Compound & Space group & Functional & Remark & Formation energy from the elements [eV atom⁻¹] \\
\hline
IrRu3 & Pmm2, no. 25 & LAK & - & -0.06 \\
CoMn3Si4 & R3, no. 146 & PET-OMat-S (machine-learned potential) & - & -0.50 \\
MgSb2O5 & Cmcm, no. 63 & PW91 & - & -1.47 \\
Li2SbNbS6 & R-3, no. 148 & PBE & - & -0.67 \\
Pt2SSeTe2 & Pm, no. 6 & optB88-vdW & - & -0.40 \\
In2GaP3 & Imm2 & PET-MAD-S 1.6 (machine-learned potential) & - & -0.41 \\
CoAuSe2 & R3m, no. 160 & SCAN & doubtful: it includes the strain energy of another functional's geometry & 0.07 \\
Co2NiPt & P4mm, no. 99 & PBEsol & - & 0.05 \\